ScTiNi (P$\bar{6}$2m); WC (remark: doubtful: it includes the strain energy of another functional's geometry); formation energy per atom: -0.32 eV per atom
ScAgGe$_2$ (P4/nmm); PBEsol; formation energy per atom: -0.43 eV per atom
La$_2$MoO$_6$ (Ccce); PBEsol; formation energy per atom: -2.99 eV per atom
Ga$_5$AlN$_3$P$_3$ (P3m1); PBEsol+D3 (remark: doubtful: it includes the strain energy of another functional's geometry); formation energy per atom: -0.31 eV per atom
V2Au3Zn (P4/mmm); LDA (remark: doubtful: it includes the strain energy of another functional's geometry); formation energy per atom: 0.01 eV per atom
CuGa$_2$Te$_4$ (P$\bar{4}$2m); MS2 (remark: doubtful: it includes the strain energy of another functional's geometry); formation energy per atom: -0.21 eV per atom
IrB2 (Pmmn); HSE06 (remark: doubtful: it includes the strain energy of another functional's geometry); formation energy per atom: -0.15 eV per atom
Rb3NaAu2Bi2 (Pm); PET-MAD-S 1.6 (machine-learned potential); formation energy per atom: -0.48 eV per atom
ScTe (P6$_3$/mmc); PET-OMAD-S (machine-learned potential); formation energy per atom: -1.23 eV per atom
Sn3CGe2 (P-4m2); HSE06 (remark: doubtful: it includes the strain energy of another functional's geometry); formation energy per atom: 0.51 eV per atom
Pd8Sn3 (C2/m); PBEsol; formation energy per atom: -0.51 eV per atom
LiYbRhSb (F$\bar{4}$3m); PBEsol; formation energy per atom: -0.69 eV per atom
OF$_2$ (Pnma); RPA@r²SCAN; formation energy per atom: 0.06 eV per atom
MgBeMn4Se6 (P3m1); PBEsol; formation energy per atom: -0.41 eV per atom
Sn3SSe3Te2 (P3m1), P3m1 order with 12% unlike pairs; PET-MAD-S 1.6 (machine-learned potential) (remark: doubtful: it includes the strain energy of another functional's geometry); formation energy per atom: -0.30 eV per atom
BaLaS2H (P4/nmm); PET-MAD-S 1.6 (machine-learned potential); formation energy per atom: -1.93 eV per atom